Simulation summary

formula  space group  functional  result
4H-BaRhO$_{3}$  -  r²SCAN  theoretical density 6.95 g/cc; decomposition energy (negative if stable) 15 meV per atom; E$_{coh}$ 5.05 eV/atom; Fermi-level density of states 0.49 per eV per atom
LaCrTeO6  P-31c  r2SCAN+U  theoretical density 5.70 g/cc; decomposition energy (negative if stable) -32 meV per atom